Relaxed structures from a DFT study of one N atom on free-standing monolayer h-BN with a single B vacancy whose 3 rim atoms are replaced by O

They can include metastable forms, forms that only their symmetry keeps from distorting, and reference structures, such as a clean host or a free molecule. Many lattices were held, and may come from another functional. Learned potentials proposed many of the starting structures, and made any amorphous part.

A sheet (35 B, 34 N and 3 O atoms, net moment 1 μB), relaxed in r2SCAN+rVV10:
72
Lattice="14.9898 0 0 -7.4949 12.9816 0 0 0 14" pbc="T T F"
N 7.496 10.177 6.231
B 7.494 0 7.014
N 2.458 1.418 7.034
N 4.984 1.441 7.027
N 7.494 1.445 7.022
N 10.003 1.441 7.022
N 12.529 1.418 7.029
O -0.001 1.54 7.047
B 3.719 2.147 7.032
B 11.268 2.147 7.03
B -1.219 2.168 7.042
B 1.217 2.168 7.043
B 6.238 2.162 7.026
B 8.749 2.162 7.024
N -1.251 3.612 7.047
N 1.248 3.612 7.045
N 3.74 3.597 7.033
N 6.243 3.609 7.027
N 8.744 3.609 7.027
N 11.248 3.597 7.036
B -2.499 4.326 7.039
B -0.001 4.332 7.044
B 2.496 4.326 7.035
B 4.99 4.324 7.026
B 7.494 4.329 7.025
B 9.997 4.324 7.03
N -2.499 5.768 7.033
N -0.001 5.772 7.036
N 2.497 5.768 7.026
N 4.996 5.773 7.017
N 7.494 5.783 7.02
N 9.991 5.773 7.026
B -3.745 6.489 7.025
B -1.25 6.49 7.029
B 1.247 6.49 7.024
B 3.742 6.489 7.015
B 6.242 6.503 7.014
B 8.745 6.503 7.019
N -3.741 7.928 7.016
N -1.248 7.931 7.017
N 1.245 7.931 7.01
N 3.738 7.928 7.003
N 6.244 7.956 7.006
N 8.744 7.956 7.013
B -4.977 8.659 7.012
B -2.493 8.653 7.013
B -0.001 8.654 7.009
B 2.49 8.653 7.002
B 4.975 8.66 6.999
B 7.494 8.7 7.013
N -4.98 10.082 7.008
N -2.493 10.092 7.009
N -0.001 10.096 7.004
N 2.49 10.092 6.996
N 4.977 10.082 6.993
B -6.242 10.824 7.007
B -3.744 10.81 7.011
B -1.249 10.818 7.008
B 1.246 10.818 7.001
B 3.741 10.81 6.996
B 6.24 10.824 6.997
O -6.163 12.209 7.014
O 6.161 12.209 7.004
N -3.743 12.255 7.017
N -1.249 12.261 7.013
N 1.246 12.261 7.006
N 3.74 12.255 7.004
B -5.014 12.944 7.021
B 5.011 12.944 7.012
B -2.501 12.979 7.019
B 2.498 12.979 7.011
N 7.491 10.17 7.769

A sheet (35 B, 34 N and 3 O atoms, net moment 3 μB), relaxed in r2SCAN+rVV10:
72
Lattice="14.9898 0 0 -7.4949 12.9816 0 0 0 14" pbc="T T F"
B 4.996 0 5.701
B 7.493 0.001 5.703
B 9.991 0 5.697
N 2.458 1.42 5.693
N 4.984 1.441 5.702
N 7.494 1.444 5.701
N 10.003 1.441 5.696
N 12.529 1.42 5.689
O -0.001 1.542 5.681
B 3.721 2.149 5.701
B 11.266 2.149 5.694
B -1.22 2.172 5.69
B 1.217 2.172 5.693
B 6.238 2.163 5.703
B 8.749 2.163 5.699
N -1.251 3.614 5.7
N 1.248 3.614 5.705
N 3.739 3.597 5.707
N 6.243 3.605 5.704
N 8.745 3.605 5.699
N 11.248 3.597 5.697
B -2.5 4.329 5.702
B -0.002 4.335 5.707
B 2.497 4.329 5.709
B 4.991 4.323 5.707
B 7.493 4.327 5.702
B 9.996 4.323 5.699
N -2.501 5.771 5.706
N -0.001 5.774 5.713
N 2.498 5.771 5.714
N 4.996 5.769 5.709
N 7.493 5.772 5.702
N 9.991 5.769 5.7
B -1.252 6.492 5.711
B 1.249 6.492 5.715
B 3.747 6.49 5.712
B 6.246 6.497 5.704
B 8.741 6.497 5.7
B 11.24 6.49 5.704
N -3.749 7.932 5.704
N -1.25 7.933 5.713
N 1.248 7.934 5.715
N 3.746 7.932 5.71
N 6.249 7.944 5.7
N 8.738 7.944 5.698
B -4.997 8.654 5.699
B -2.499 8.653 5.708
B -0.001 8.655 5.713
B 2.496 8.653 5.711
B 4.994 8.654 5.702
B 7.493 8.684 5.695
N -4.991 10.093 5.694
N -2.496 10.095 5.705
N -0.001 10.097 5.71
N 2.493 10.095 5.705
N 4.989 10.093 5.694
N 7.494 10.142 5.686
B -6.225 10.841 5.683
B -3.742 10.814 5.698
B -1.249 10.818 5.707
B 1.246 10.818 5.707
B 3.74 10.814 5.697
B 6.222 10.841 5.683
O -6.162 12.211 5.667
O 6.159 12.211 5.671
N -3.742 12.257 5.696
N -1.249 12.261 5.704
N 1.246 12.261 5.702
N 3.739 12.257 5.693
B -5.007 12.951 5.686
B 5.004 12.951 5.684
N -7.489 12.977 8.333

A sheet (35 B, 34 N and 3 O atoms, net moment 1 μB), relaxed in r2SCAN+rVV10:
72
Lattice="14.9898 0 0 -7.4949 12.9816 0 0 0 14" pbc="T T F"
N 10.019 1.433 6.14
N 12.552 1.407 6.082
O 0.031 1.54 6.098
B 11.286 2.138 6.122
B -1.196 2.161 6.117
O 6.176 12.184 6.096
B 5.025 12.936 6.107
N 7.506 1.438 6.214
B 8.764 2.155 6.183
N -1.236 3.605 6.181
N 8.758 3.597 6.205
N 11.263 3.587 6.153
B -2.486 4.32 6.179
B 0.009 4.331 6.243
B 10.01 4.313 6.193
N -2.491 5.764 6.208
N 0.006 5.771 6.247
N 10.002 5.761 6.23
B -3.741 6.484 6.228
B -1.244 6.489 6.227
N -1.247 7.932 6.234
B 0.003 8.652 6.236
N 0.002 10.094 6.219
N 2.499 10.09 6.222
B -1.246 10.816 6.241
B 1.253 10.814 6.203
B 3.748 10.807 6.219
N 3.755 12.248 6.157
N -1.244 12.259 6.235
N 1.257 12.256 6.18
B 0.008 12.978 6.206
B 2.51 12.973 6.156
B 5.005 -0.001 6.305
N 4.996 1.44 6.328
B 1.23 2.174 6.313
B 6.253 2.159 6.272
N 1.259 3.614 6.311
N 3.752 3.6 6.338
N 6.255 3.6 6.278
B 2.507 4.329 6.331
B 5.004 4.32 6.308
B 7.507 4.32 6.253
N 2.505 5.769 6.31
N 5.005 5.764 6.309
N 7.504 5.763 6.282
B 1.255 6.49 6.275
B 3.755 6.486 6.309
B 6.255 6.487 6.308
B 8.751 6.486 6.282
N -3.744 7.928 6.253
N 1.252 7.931 6.257
N 3.751 7.927 6.299
N 6.252 7.932 6.334
N 8.745 7.934 6.339
B -4.993 8.646 6.317
B 2.502 8.649 6.262
B 4.999 8.645 6.319
B -2.496 8.651 6.253
N -2.497 10.095 6.279
N 4.994 10.084 6.294
B 6.227 10.829 6.307
B 3.739 2.158 6.378
B 7.495 8.664 6.381
N -4.993 10.088 6.398
B -3.742 10.814 6.368
N -3.739 12.26 6.391
N 2.476 1.436 6.47
N 7.488 10.119 6.471
B 2.536 0.009 6.621
B 8.754 10.78 6.624
N -6.104 12.179 7.051
O -6.954 12.671 7.918

A sheet (35 B, 34 N and 3 O atoms, net moment 1 μB), relaxed in r2SCAN+rVV10:
72
Lattice="14.9898 0 0 -7.4949 12.9816 0 0 0 14" pbc="T T F"
N 12.548 0.845 6.014
B 5.012 12.856 7.159
N 12.538 1.498 7.4
O 6.185 12.159 7.444
O 0.004 1.579 7.539
N 3.724 12.231 7.522
N 10.006 1.45 7.59
B -1.181 2.237 7.596
B 11.228 2.195 7.595
B 2.506 12.968 7.606
B 1.228 2.189 7.734
B 8.747 2.168 7.711
B 3.737 10.811 7.713
B 6.227 10.828 7.683
B 4.997 0.005 7.828
B 7.498 0.005 7.778
N 2.457 1.428 7.79
N 4.984 1.447 7.819
N 7.495 1.45 7.754
B 3.722 2.156 7.829
B 6.24 2.168 7.805
N -1.244 3.638 7.835
N 6.243 3.61 7.837
N 8.745 3.61 7.789
N 11.243 3.615 7.782
B 7.492 4.333 7.842
B 9.986 4.339 7.829
N 4.987 10.084 7.756
N 7.498 10.136 7.834
B 1.249 10.824 7.837
N -3.743 12.264 7.843
N -1.247 12.268 7.832
N 1.25 12.267 7.752
B -5.011 12.955 7.826
N 1.251 3.625 7.866
N 3.74 3.603 7.872
B -2.501 4.347 7.851
B 2.502 4.338 7.911
B 4.993 4.329 7.879
B 0.01 4.356 7.903
N -2.501 5.779 7.934
N 4.997 5.772 7.916
N 7.494 5.775 7.891
N 9.99 5.778 7.898
B -3.752 6.501 7.928
B 3.749 6.497 7.947
B 6.246 6.502 7.906
B 8.738 6.504 7.904
N -3.748 7.94 7.942
N 3.746 7.935 7.933
N 6.25 7.945 7.896
N 8.74 7.948 7.914
B -4.998 8.661 7.916
B -2.499 8.662 7.947
B 2.498 8.661 7.931
B 4.994 8.658 7.87
B 7.494 8.685 7.886
N -4.991 10.1 7.892
N -2.496 10.103 7.913
N -0.001 10.105 7.907
N 2.491 10.097 7.854
B -6.23 10.844 7.86
B -3.743 10.821 7.885
B -1.248 10.826 7.884
O -6.166 12.218 7.865
N 0.002 5.787 7.98
N 2.499 5.777 7.969
B -1.25 6.504 7.971
B 1.254 6.504 7.986
N -1.25 7.942 7.977
N 1.248 7.942 7.982
B 0.001 8.664 7.961

A sheet (35 B, 34 N and 3 O atoms, net moment 1 μB), relaxed in r2SCAN+rVV10:
72
Lattice="14.9898 0 0 -7.4949 12.9816 0 0 0 14" pbc="T T F"
N 2.511 5.772 5.884
B 1.254 6.484 5.914
B 3.761 6.49 5.909
N 1.243 7.921 5.852
N 3.753 7.93 5.912
B -0.012 8.635 5.905
B 2.495 8.64 5.864
N -0.015 10.078 5.862
N 2.484 10.079 5.876
B -1.261 10.803 5.928
B 1.234 10.801 5.864
N -1.259 12.248 5.908
N 1.231 12.245 5.901
B -0.012 12.972 5.908
N 4.996 1.435 5.954
N 7.494 1.435 5.957
B 3.747 2.151 6.018
B 6.248 2.159 5.961
N 3.761 3.599 5.959
N 6.26 3.602 6.004
B 2.523 4.337 5.979
B 5.012 4.324 5.967
N 5.012 5.771 5.974
N -1.258 7.912 6.031
N -2.507 10.081 6.034
B -2.502 12.973 5.979
B 8.74 2.152 6.114
B 7.509 4.322 6.13
N 0.007 5.769 6.056
B -1.252 6.472 6.145
B 6.258 6.496 6.095
B -2.505 8.638 6.101
B 4.996 8.65 6.069
B -3.75 10.807 6.122
B 3.72 10.788 6.069
N -3.746 12.251 6.086
B 2.465 12.959 6.096
N 2.497 1.427 6.185
N 9.974 1.417 6.213
N 1.286 3.632 6.174
N 8.756 3.593 6.229
N 7.503 5.767 6.177
N -3.749 7.917 6.232
N 6.252 7.944 6.156
N -5.001 10.094 6.246
N 4.976 10.084 6.185
N 3.694 12.218 6.205
B -5.001 12.955 6.195
B 0.037 4.353 6.274
N -2.49 5.74 6.339
B 8.748 6.488 6.273
B 11.248 6.471 6.316
N 8.737 7.941 6.285
B 9.992 8.649 6.264
B 7.49 8.688 6.275
B -6.236 10.851 6.319
O -6.169 12.228 6.274
B 1.325 2.22 6.45
B 10.008 4.3 6.402
N 9.999 5.751 6.354
N 7.478 10.152 6.387
B 6.185 10.826 6.482
N 11.255 3.561 6.623
N -1.174 3.65 6.649
B -2.476 4.303 6.568
B 11.17 2.1 6.659
B 4.859 12.839 6.759
O 6.047 12.147 6.873
O 0.234 1.672 7.067
N 12.207 1.231 7.183
B -0.916 2.376 7.255
N 13.112 1.743 8.148
